First-principles data

PBE predicts that ordered InHf$_{0.5}$Zr$_{0.5}$Si (P-3m1) has a density of states within about 0.2 eV of the Fermi energy of 0.743 states/eV per atom.
PBE predicts that ordered In$_{0.5}$Ga$_{0.5}$P$_{0.25}$Sb$_{0.25}$As$_{0.5}$ (C2) (+0.5% strain applied along the [010] axis) has a total energy per atom referenced to zero strain of 0.112 meV atom⁻¹ and an applied uniaxial stress (σ > 0 for tension) of 0.289 GPa.
PBE gives silicon carbide (P3m1) (1.5 GPa) a length of lattice vector a of 3.086 Å, a cell parameter along the c axis of 12.62 Å, a ρ of 3.196 g/cm3, a nearest-neighbor distance averaged over all atoms of 1.890 Å, a minimum first-shell coordination distance d$_{min}$ of Si of 1.889 Å and a longest Si bond length in the first coordination shell of 1.898 Å. Experimentally, SiC (hexagonal, P63mc) at ambient pressure has a density of 3.2 g/cm³ (300 K).
PBE gives Ge$_{4}$C (C2/m) a ρ of 5.360 g/cm3, a nearest-neighbor distance averaged over all atoms of 2.134 Å, a length of lattice vector a of 19.46 Å, a unit-cell parameter b of 3.729 Å, a cell parameter along the c axis of 5.362 Å and a β (conventional cell) of 105.5 deg.
r2SCAN predicts that CoNi$_{2}$Cu$_{2}$ (I4/mmm) has a density of states within about 0.2 eV of the Fermi energy of 0.893 states/eV per atom, a spin polarization P close to the Fermi level of -67.93 % and a largest single-site spin moment (m$_{max}$) of 1.901 Bohr magnetons.
PET-MAD-S 1.6 (machine-learned potential) gives ordered Ga$_{0.5}$In$_{0.5}$As$_{0.5}$Sb$_{0.5}$ (P3m1) a mean atomic volume of 28.7 Å3/atom.
rev-vdW-DF2 predicts that ordered W$_{0.5}$Mo$_{0.5}$Se$_{1.5}$Te$_{0.5}$ (P3m1) (ε$_{biax}$ = +1.6% in the (0001) plane) has a mean atomic volume of 22.2 Å3/atom.
PBE+D3(BJ) predicts that VWS4 (No. 187) (biaxially strained by -3% in the (0001) plane, cell otherwise fixed) has a total magnetic moment per atom of 0.09 μ_B/atom.